Calculated properties

ordered Al0.75Ga0.25N (P-43m, no. 215)
functional: GGA-PBEsol
remark: doubtful: it includes the strain energy of another functional's geometry
energy of mixing from GaN and AlN in the F-43m structure: 1.373 meV/atom

AlGa3N4 (P-43m)
functional: CHGNet 0.3.0 (machine-learned potential)
energy of mixing from GaN and AlN in the F-43m structure: -11.61 meV/atom

CuAu-ordered Al0.5Ga0.5N
functional: LDA
remark: doubtful: it includes the strain energy of another functional's geometry
energy of mixing from GaN and AlN in the F-43m structure: 0.539 meV/atom